## dried amorphous SiO2, with strained, exposed Si and 1.4 free OH per nm², C atom (bonded to 3 H and Si; one of 3 alike) of intact adsorbed SiMe3(OMe), coverage 0.69 per nm²
r²SCAN ΔSCF on r²SCAN+rVV10 geometries results
remark: its lab check passed, but had no case like this; one small patch, and a learned potential made the glass; the surface is metastable, as it has a lower form
core-level C 1s binding energy (from the vacuum level of the adsorbate-free surface, calibrated to one measured line): 290.66 eV